At the PET-OMat corrected by r2SCAN level, rhombohedral terbium borate (R3̄c, No. 167) (temperature: 1200) shows a linear thermal expansivity α averaged over 300–1200 K in molecular dynamics with a DFT-corrected ML force field of 11.8 ppm/°C and an unsigned secant linear expansion coefficient α from 300 K to 1200 K of 11.8 ppm/°C.